Task: estimate the r2SCAN result for Ca$_2$NF in Fd-3m.
Answer: density 3.07 g/cm³, energy above competing phases -68 meV/atom and cohesive energy 4.72 eV/atom

Task: estimate the r2SCAN result for RuB in I4$_1$md.
Answer: density 9.18 g/cm³, energy above competing phases 80 meV/atom, cohesive energy 6.52 eV/atom and states at Fermi level 0.61 per eV per atom

Q: What does r2SCAN give for TlMnBr$_4$ in R-3?
A: The density is 5.00 g/cm³, the energy above competing phases is 47 meV/atom and the cohesive energy is 2.72 eV/atom.

Task: estimate the r2SCAN result for GdNi$_3$IrB in Cmmm.
Answer: density 11.33 g/cm³, energy above competing phases -10 meV/atom, cohesive energy 5.73 eV/atom and states at Fermi level 0.61 per eV per atom